Simulation summary

Ccce AuSn4(001) on P42/mnm CoGa3(100) by r2SCAN+rVV10 => minimum distance across the interface d<sub>min</sub> 2.53 angstrom
monoclinic Cu<sub>2</sub>SiSe<sub>3</sub>(010)/tetragonal BaTiO<sub>3</sub>(110) by r2SCAN+rVV10 with HSE06 band edges => valence band offset E<sub>v</sub>(film) − E<sub>v</sub>(substrate) 2.95 eV, conduction band offset E<sub>c</sub>(film) − E<sub>c</sub>(substrate) 1.08 eV
cubic YSb(100) on top of cubic PbS(100) by r2SCAN+rVV10 => minimum distance across the interface d<sub>min</sub> 2.77 angstrom, interface dipole 0.603 eV
W(110) [Im-3m] on top of orthorhombic Ba<sub>2</sub>ZnAs<sub>2</sub>(010) by r2SCAN+rVV10 (remark: this method failed a lab check: work of separation) => W<sub>sep</sub> 1.51 J/m2
1L-MoSeTe/1L-WSeTe by r2SCAN+rVV10 => interlayer adhesion energy 17.4 meV/Å², separation between the two sheets 3.96 angstrom, interface dipole 0.0446 eV
RuAl(100)/K2PtCl6(100) interface by r2SCAN+rVV10 => minimum distance across the interface d<sub>min</sub> 2.32 angstrom, interface dipole 0.542 eV
orthorhombic AlInN<sub>2</sub>(100) [wurtzite (11-20)]/orthorhombic Ta<sub>3</sub>N<sub>5</sub>(110), fit 2 by r2SCAN+rVV10 with HSE06 band edges => valence band offset E<sub>v</sub>(film) − E<sub>v</sub>(substrate) -0.0686 eV, conduction band offset E<sub>c</sub>(film) − E<sub>c</sub>(substrate) 0.211 eV
CaC<sub>2</sub>S<sub>2</sub>O<sub>6</sub>F<sub>6</sub> (space group R-3) by r2SCAN+rVV10 => cell volume per atom 14.5 Å³ per atom